DFT (r2SCAN) run on CaCuPtO4 (Imma), neutral Cu vacancy, 28-atom cell (remark: doubtful: the moment doesn't fit the electron count, so bands are partly filled on this k-mesh) finished: net spin moment of the cell = 1.354 μB, largest spin moment on one atom = 0.620 μB
hybrid DFT (HSE06) run on VSe5, substitutional Mo on the vanadium site (Mo_{V}) in a sheet, 1 in 6 finished: net spin moment of the cell = 5.517 μB, largest spin moment on one atom = 1.409 μB